Formula, Symmetry, Functional, Bare Drude plasma energy [eV], Minimum Drude plasma frequency over polarization directions [eV], Energy of the lowest plasmon mode [eV], −Re(ε)/Im(ε) at a wavelength of 633 nm, Solar absorptivity of the opaque material [%], Luminous transmittance T_lum for a 10 nm thin film [%]
CaNi5Zn7, Imm2, DFT (r2SCAN), 4.48, 3.00, 12.83, 0.42, 34, 27
YCu3Si2, "C2/m, #12", DFT (r2SCAN), 4.17, 3.50, 16.14, 0.02, 43, 35